HfSn₂SiO₈ [Pmmm]; HSE06 hybrid DFT; mass per unit volume: 7.123 g/cm^3; average nearest-neighbor distance: 1.943 angstrom; unit-cell edge length a: 6.158 angstrom; b lattice parameter: 6.519 angstrom; unit-cell edge length c: 6.643 angstrom
Pb₂CuO₂Cl₂ [I4/mmm]; rev-vdW-DF2; cell volume per atom: 18.2 Å3/atom